Calculated properties

r2SCAN predicts that monoclinic NbTi3Zr2N6 (Pm) has a DOS within ~0.4 eV of E_F of 0.388 states/eV per atom.
r2SCAN gives tetragonal PbGeTe6 (P4/mmm) a DOS within ~0.4 eV of E_F of 0.406 states/eV per atom and an excess enthalpy over a mechanical mixture of P4/mmm PbTe3 and P4/mmm GeTe3 of 15.97 meV/atom.
optB88-vdW predicts that a neutral Ca vacancy in Ca2Pd2Cu (Immm) (30-atom cell) has a DOS within ~0.4 eV of E_F of 0.369 states/eV per atom.
MS-PBEl predicts that monoclinic BiSbAs2 (Pm) has a DOS within ~0.4 eV of E_F of 0.160 states/eV per atom.
PBEsol gives monoclinic ordered W0.5Mo0.5P1.25As0.75 (Cm) a DOS within ~0.4 eV of E_F of 0.217 states/eV per atom.
TM gives Cl substituting for Se in K2Sc2Bi2Se (I4/mmm) (1 in 5) a DOS within ~0.4 eV of E_F of 0.300 states/eV per atom.
HSE06 predicts that EuFe4Al8 (I4/mmm) has a DOS within ~0.4 eV of E_F of 0.287 states/eV per atom, an electron spin polarization in an energy window around E_F of -17.61 % and a maximum local spin moment of 6.805 μB.
SCAN+rVV10 gives Ta2NbMoS8 (Pmm2) a DOS within ~0.4 eV of E_F of 0.514 states/eV per atom.
optB88-vdW predicts that a Zn_Mg center (next to 3 Mg, 1 Pd and 3 Rh) in trigonal PdRh2Mg6 (P-3m1) (1-in-24 replacement) has a DOS within ~0.4 eV of E_F of 0.345 states/eV per atom.
PBEsol gives an Au_Mg center in tetragonal CuLa4Mg (P4/mmm) (11.1% Au substitution) a DOS within ~0.4 eV of E_F of 1.116 states/eV per atom.
PBEsol+SOC gives a Fe_Al center in L12 Al3Ti (1-in-24 replacement) a DOS within ~0.4 eV of E_F of 0.522 states/eV per atom, a maximum local spin moment of 1.533 μB and a magnitude of the largest atomic orbital magnetic moment of 0.065 μB.
PBEsol gives a Mn_Ga center in GaTa2C MAX phase (P6_3/mmc) (1-in-8 replacement) a DOS within ~0.4 eV of E_F of 0.381 states/eV per atom, an electron spin polarization in an energy window around E_F of -1.28 %, a M_tot per cell of 2.654 μB and a maximum local spin moment of 2.945 μB.
HISS gives a neutral Co-on-V antisite in V6RhCo (Pm-3) (32-atom cell) a DOS within ~0.4 eV of E_F of 0.484 states/eV per atom.
HISS predicts that Ca substituting for Sr in SrAuAg (Pnma) (1 in 8) has a DOS within ~0.4 eV of E_F of 0.292 states/eV per atom.
PBEsol gives Ag substituting for Ir in Y2IrSi (C2) (1 in 7) a DOS within ~0.4 eV of E_F of 0.748 states/eV per atom.
r2SCAN predicts that a neutral Ti vacancy in Ti3Cu2O (P4132) (24-atom cell) has a DOS within ~0.4 eV of E_F of 0.868 states/eV per atom.